Simulation summary

- ilmenite-type CaSnO3, under +1.5% shear between [1-100] and [11-20]: HSE06 calculated lowest direct band-gap energy E_dir 5.008 eV, median photon energy hν for optical transitions 10.74 eV
- Ca2SnO4 [Pbam, No. 55], (100) in-plane biaxial strain of +3%: sX-LDA calculated lowest direct band-gap energy E_dir 4.008 eV; vs experimental value: unstrained Ca2SnO4 (Pbam): band gap 5.05 eV
- M-type LuTaO4 [C2/c, No. 15], (100) in-plane biaxial strain of +2%: PBEsol calculated lowest direct band-gap energy E_dir 4.093 eV
- PbCd6Te7 [R3m, No. 160]: PBEsol calculated lowest direct band-gap energy E_dir 0.744 eV
- PbSnZnSe3 [P21/m]: PBE0 calculated lowest direct band-gap energy E_dir 2.024 eV
- CaGaAlSe2TeS [P1, No. 1]: TPSSh calculated lowest direct band-gap energy E_dir 2.857 eV
- Ca3Mg2Cu2P4 [P-3m1, No. 164]: rSCAN calculated lowest direct band-gap energy E_dir 1.583 eV
- BaPbAl4O8 [Pm, No. 6]: PBEsol calculated lowest direct band-gap energy E_dir 4.283 eV
- C7H13Cl2N [P2_12_12_1, No. 19], P = 2 GPa: HSE06+D3(BJ) calculated lowest direct band-gap energy E_dir 6.661 eV
- Sr2ZrPdO6 [Fm-3m, No. 225]: CAM-B3LYP calculated lowest direct band-gap energy E_dir 6.325 eV
- Mg2SbAs3 [Cmc21], at 0.5 GPa: HSE06 calculated lowest direct band-gap energy E_dir 1.380 eV
- ordered Hg0.5Zn0.5O [R-3m, No. 166], (10-10) in-plane biaxial strain of -1.6%: WC (remark: doubtful: a label or description may not fit the structure that was computed) calculated lowest direct band-gap energy E_dir 0.965 eV
- ordered Sc0.5Ga0.5N [P-3m1, No. 164]: M05 calculated lowest direct band-gap energy E_dir 2.814 eV, median photon energy hν for optical transitions 7.717 eV
- K3Li2Nb5O15 [P4/mbm, No. 127], (110) in-plane biaxial strain of -1.5%: HISS calculated lowest direct band-gap energy E_dir 4.343 eV; vs experimental value: unstrained K3Li2Nb5O15 (P4bm): band gap 3.2 eV (298 K)
- Hg2Zn5S5Se2 [R3m, No. 160]: r2SCAN calculated lowest direct band-gap energy E_dir 1.075 eV
- Zn4P6N12S [I-43m, No. 217], -4.5% uniaxial deformation along [111]: HSE06 calculated lowest direct band-gap energy E_dir 5.874 eV